Calculated properties

MgAuSb [F-43m], (110) surface, 11.4 Å film
functional: SevenNet-l3i5 (machine-learned potential)
surface energy: 0.40 J/m²

ZrNi4Ga [F-43m], Pb substituting for Ga, 1 in 4
functional: HSE06 hybrid DFT
substitution energy: 1.24 eV

Ag2HgSnSSe3 [Cm, monoclinic], Cd at the Hg position (Cd_{Hg}), 1 of 4 replaced
functional: r2SCAN meta-GGA
substitution energy: -1.03 eV

RbKAuP [Amm2, orthorhombic], Sn at the P position (Sn_{P}) (4-fold site), 1 of 8 replaced
functional: GGA-PBEsol
computed widest gap near the Fermi level: 0.650 eV
computed gap between filled and empty levels: 0.000 eV

RuPtNi2Al4 [P4mm, tetragonal], (110) face, thickness t = 8.5 Å
functional: r2SCAN meta-GGA
density of states within about 0.2 eV of the Fermi level: 0.371 states/eV per atom

SnSbO2Cl [Cmcm, orthorhombic]
functional: r2SCAN meta-GGA
remark: doubtful
hole mass (harmonic mean over directions): 0.865 m_e

Ta2PtCoCu2Al2 [P-4m2]
functional: SG4
volume: 14.0 Å³ per atom

MgCdZn2Te4 [R3m, rhombohedral], (11-20) face, thickness t = 6.6 Å
functional: PET-OMat-S (machine-learned potential)
surface energy: 0.24 J/m²

KMoPO5Cl [P4/nmm], (100) surface, 12.9 Å film
functional: HSE06 hybrid DFT
ionization energy: 6.61 eV

Rb2NaP [P6_3/mmc, hexagonal], neutral vacant P site (Va_{P}), 32 atoms per supercell, pure elements as reference
functional: PET-OMat-S (machine-learned potential)
formation energy: 1.89 eV

TlNiGaF6 [P312, trigonal], neutral Tl self-interstitial (Tl_{i}), 27 atoms per supercell, pure elements as reference
functional: r2SCAN meta-GGA
formation energy: 1.61 eV

Pd2NiF8 [C2/m]
functional: SOGGA
remark: not the ground state
density of states within about 0.4 eV of the Fermi level: 0.492 states/eV per atom
spin polarisation near the Fermi level: -36.21 %
largest spin moment on one atom: 1.592 μB

MgSc2In [Fm-3m], neutral Mg vacancy, 32-atom cell
functional: HSE06 hybrid DFT
density of states within about 0.4 eV of the Fermi level: 0.616 states/eV per atom

NbWMoCo5 [Amm2], neutral Mo vacancy, 32-atom cell
functional: GGA-PBEsol
density of states within about 0.4 eV of the Fermi level: 1.110 states/eV per atom
net spin moment of the cell: 0.001 μB
largest spin moment on one atom: 0.000 μB

Mn2Ga [I4/mmm, tetragonal]
functional: TASK
density of states within about 0.4 eV of the Fermi level: 0.876 states/eV per atom

Ge5Si [C2/m, monoclinic]
functional: GGA-PBEsol
remark: doubtful: the gap is so narrow that the bands may be inverted
electron effective mass: 0.03 electron masses